First-principles data

Q: What does PBE0-D3(BJ) on r2SCAN+rVV10 geometries give for the reaction Ta-N + H2O → Ta-OH + H-N of one molecule with one Ta-N bond in Ta3N5 in non-crystalline form (at one 2.09 Å bond picked as typical, with the attacked Ta bonded to 5 N, and the leaving N to 4 Ta at angles of 97°, 99° and 148° to the bond) (remark: not checked against measurements; a learned potential made the glass; other bonds change too; the search is unsure in glasses with a metal)?
A: The energy of the molecule beside the bond before it reacts (relative to the free gas and the empty glass) is -0.60 eV.

Task: estimate the PBE0-D3(BJ) on r2SCAN+rVV10 geometries result for the reaction Si-N + H2 → Si-H + H-N of one molecule with one Si-N bond in amorphous SiBCN containing 8 atomic percent hydrogen (modeled as Si28B24N54C8H10) (at one 1.97 Å bond picked for a low transition state, with the attacked Si bonded to 4 N, and the leaving N to 1 B and 3 Si at angles of 82°, 106° and 126° to the bond) (remark: not checked against measurements; the glass is a bond-switching model; this glass's gap and easiest reactions may be those of defects).
Answer: energy of the molecule beside the bond before it reacts (relative to the free gas and the empty glass) -0.14 eV

Task: estimate the rev-vdW-DF2 on r2SCAN+rVV10 geometries result for the reaction Si-CH3 + H2O → Si-OH + CH4 of one molecule with one Si-CH3 bond in a-SiC:H (42 at.% H, Si40C44H60) (at one 1.88 Å bond picked as typical, with the attacked Si bonded to 4 C, and the leaving C to 3 H and 1 Si at angles of 106°, 108° and 120° to the bond) (remark: not checked against measurements; the glass is a bond-switching model).
Answer: energy of the molecule beside the bond before it reacts (relative to the free gas and the empty glass) -0.16 eV

Q: What does r2SCAN on r2SCAN+rVV10 geometries give for the reaction P-O + H2O → P-OH + H-O of one molecule with one P-O bond in Si32P4O74 supercell representing PSG with Si/P = 8 (at one 1.58 Å bond picked for a low transition state and for a low product, with the attacked P bonded to 4 O, and the leaving O to 1 P and 1 Si at an angle of 147° to the bond) (remark: not checked against measurements; the glass is a bond-switching model)?
A: The energy of the molecule beside the bond before it reacts (relative to the free gas and the empty glass) is -0.37 eV.

Q: What does rev-vdW-DF2 on r2SCAN+rVV10 geometries give for the reaction Si-O + HF → Si-F + H-O of one molecule with one Si-O bond in organosilicate glass (SiCOH) with CH2 as a quarter of its bridges (modelled as Si32C16O48H32) (at one 1.62 Å bond picked for a low product, with the attacked Si bonded to 4 O, and the leaving O to 2 Si at an angle of 162° to the bond) (remark: not checked against measurements; the glass is a bond-switching model)?
A: The energy of the molecule beside the bond before it reacts (relative to the free gas and the empty glass) is -0.30 eV.

Q: What does PBE0-D3(BJ) on r2SCAN+rVV10 geometries give for the reaction Si-N + NH3 → Si-NH2 + H-N of one molecule with one Si-N bond in Hf2Si2O5N2 in non-crystalline form (at one 1.7 Å bond picked as typical, with the attacked Si bonded to 2 O and 2 N, and the leaving N to 3 Si at angles of 122° and 123° to the bond) (remark: not checked against measurements; a learned potential made the glass; other bonds change too; the search is unsure in glasses with a metal)?
A: The energy of the molecule beside the bond before it reacts (relative to the free gas and the empty glass) is -1.64 eV.

Task: estimate the r2SCAN on r2SCAN+rVV10 geometries result for the reaction Si-H + NH3 → Si-NH2 + H2 of one molecule with one Si-H bond in a-SiCN:H with 21 at.% H (modeled as Si46N32C26H28) (at one 1.49 Å bond picked for a low transition state, with the attacked Si bonded to 1 H and 3 N, and the leaving H to 1 Si) (remark: not checked against measurements; the glass is a bond-switching model; this glass's gap and easiest reactions may be those of defects).
Answer: energy of the molecule beside the bond before it reacts (relative to the free gas and the empty glass) -0.25 eV

Q: What does r2SCAN+rVV10 give for the reaction Si-O + HF → Si-F + H-O of one molecule with one Si-O bond in densified non-crystalline SiO2 (at one 1.64 Å bond picked for a low product, with the attacked Si bonded to 4 O, and the leaving O to 2 Si at an angle of 123° to the bond) (remark: not checked against measurements; the glass is a bond-switching model)?
A: The energy of the molecule beside the bond before it reacts (relative to the free gas and the empty glass) is 0.01 eV.

Task: estimate the rev-vdW-DF2 on r2SCAN+rVV10 geometries result for the reaction Si-CH3 + H2S → Si-SH + CH4 of one molecule with one Si-CH3 bond in Si27C18O45H54 supercell representing low-k OSG (SiCOH) with 2 terminal methyls per 3 Si (at one 1.84 Å bond picked for a low transition state, with the attacked Si bonded to 3 O and 1 C, and the leaving C to 3 H and 1 Si at angles of 109°, 112° and 112° to the bond) (remark: not checked against measurements; the glass is a bond-switching model).
Answer: energy of the molecule beside the bond before it reacts (relative to the free gas and the empty glass) -0.23 eV

Task: estimate the r2SCAN+rVV10 result for the reaction Ti-O + H2O → Ti-OH + H-O of one molecule with one Ti-O bond in SrTiO3 in non-crystalline form (at one 1.78 Å bond picked as typical, with the attacked Ti bonded to 4 O, and the leaving O to 1 Ti and 3 Sr at angles of 99°, 108° and 133° to the bond) (remark: not checked against measurements; a learned potential made the glass; other bonds change too; the search is unsure in glasses with a metal).
Answer: energy of the molecule beside the bond before it reacts (relative to the free gas and the empty glass) -0.73 eV

Task: estimate the r2SCAN+rVV10 result for the reaction Si-O + H2 → Si-H + H-O of one molecule with one Si-O bond in B- and P-doped silica glass with B:P:Si = 3:2:14 (simulated as Si28B6P4O75) (at one 1.61 Å bond picked for a low transition state, with the attacked Si bonded to 4 O, and the leaving O to 2 Si at an angle of 149° to the bond) (remark: not checked against measurements; the glass is a bond-switching model).
Answer: energy of the molecule beside the bond before it reacts (relative to the free gas and the empty glass) 0.12 eV

Task: estimate the PBE0-D3(BJ) on r2SCAN+rVV10 geometries result for the reaction Si-O + H2 → Si-H + H-O of one molecule with one Si-O bond in SiCO glass without hydrogen (carbon content 9 at.%, represented by Si42C10O64) (at one 1.61 Å bond picked as typical, with the attacked Si bonded to 4 O, and the leaving O to 2 Si at an angle of 129° to the bond) (remark: not checked against measurements; the glass is a bond-switching model).
Answer: energy of the molecule beside the bond before it reacts (relative to the free gas and the empty glass) 0.26 eV

Task: estimate the r2SCAN+rVV10 result for the reaction Si-O + NH3 → Si-NH2 + H-O of one molecule with one Si-O bond in Si4O5N2 in non-crystalline form (at one 1.61 Å bond picked as typical, with the attacked Si bonded to 3 O and 1 N, and the leaving O to 2 Si at an angle of 149° to the bond) (remark: not checked against measurements; a learned potential made the glass).
Answer: energy of the molecule beside the bond before it reacts (relative to the free gas and the empty glass) 0.24 eV

Task: estimate the PBE0-D3(BJ) on r2SCAN+rVV10 geometries result for the reaction Si-N + H2S → Si-SH + H-N of one molecule with one Si-N bond in Si3N4 in non-crystalline form (at one 1.81 Å bond picked as typical, with the attacked Si bonded to 4 N, and the leaving N to 3 Si at angles of 114° and 125° to the bond) (remark: not checked against measurements; a learned potential made the glass; other bonds change too).
Answer: energy of the molecule beside the bond before it reacts (relative to the free gas and the empty glass) 3.29 eV

Task: estimate the rev-vdW-DF2 on r2SCAN+rVV10 geometries result for the reaction Si-H + H2O → Si-OH + H2 of one molecule with one Si-H bond in hydrogenated amorphous silicon carbonitride (SiCN:H) with 39% H (modelled as Si36N22C28H54) (at one 1.49 Å bond picked as typical, with the attacked Si bonded to 1 H and 3 C, and the leaving H to 1 Si) (remark: not checked against measurements; the glass is a bond-switching model).
Answer: energy of the molecule beside the bond before it reacts (relative to the free gas and the empty glass) -0.26 eV

Task: estimate the rev-vdW-DF2 on r2SCAN+rVV10 geometries result for the reaction Si-H + CH3OH → Si-OCH3 + H2 of one molecule with one Si-H bond in hydrogenated amorphous silicon nitride (SiN:H) with 20% H (modelled as Si44N62H26) (at one 1.47 Å bond picked as typical, with the attacked Si bonded to H at 1.47, N at 1.69, N at 1.70 and N at 1.71 Å, and the leaving H to 1 Si) (remark: not checked against measurements; the glass is a bond-switching model).
Answer: energy of the molecule beside the bond before it reacts (relative to the free gas and the empty glass) -0.90 eV